Simulation summary

tetragonal (P42/nmc) ZrO₂ doped with Mg on 3.12% of the cation sites, with compensating vacancies on 1.56% and uncompensated vacancies on 3.12% of the O sites, σ = 0, single SQS configuration, Zr₃₁MgO₆₁ by HSE06 on r2SCAN+rVV10 geometries (remark: not checked against measurements) → highest filled level relative to the polar Pca21 phase's (aligned at the anions) 0.63 eV, lowest empty level relative to the polar Pca21 phase's (aligned at the anions) 0.07 eV
homogeneous gas-phase protolytic reaction between GeCl₄ and H₂O₂ producing GeCl₃OOH and HCl by transition-state theory with Eckart tunneling on CCSD(T)//ωB97X-D3(BJ) (remark: the same calculation in ωB97M-V missed its lab check on rates; its basis overbinds saddles with such heavy atoms, so the barrier is probably too low) → log10 of the rate constant in cm³ molecule⁻¹ s⁻¹ (100 °C, high-pressure limit) -28.1, log10 of the rate constant in cm³ molecule⁻¹ s⁻¹ (200 °C, high-pressure limit) -25.1, log10 of the rate constant in cm³ molecule⁻¹ s⁻¹ (300 °C, high-pressure limit) -23.0, log10 of the rate constant in cm³ molecule⁻¹ s⁻¹ (400 °C, high-pressure limit) -21.6
Al₀.₇₅Sc₀.₂₅N in the zinc blende structure with hafnium occupying 4.17% of the cation sites and carbon 4.17% of the anion sites, σ = 0, single SQS configuration, Al₃₄Sc₁₂Hf₂C₂N₄₆ by r2SCAN+rVV10 (remark: not checked against measurements) → lattice constant a 4.522 Å
reaction Rh(EtCp)(cod)* → Rh(cyclo[CCH2CH2CHCHCH2CH2CH])(EtCp)* + H* on Rh(211) precovered with 1.1 (EtCp) per nm², 1.78 nm² cell, cod: 1,5-cyclooctadiene by harmonic transition-state theory on optB88-vdW//rev-vdW-DF2 (remark: the same calculation in rev-vdW-DF2 missed its lab check on clean surfaces' barriers; an adsorbate's ring lies on the surface, and has nearly left its metal; DFT didn't follow the whole path; may be too fast, as any rise to the separated fragments isn't counted) → log10 of the forward rate constant in s⁻¹ (200 °C) 7.3, log10 of the forward rate constant in s⁻¹ (300 °C) 8.1, log10 of the forward rate constant in s⁻¹ (400 °C) 8.7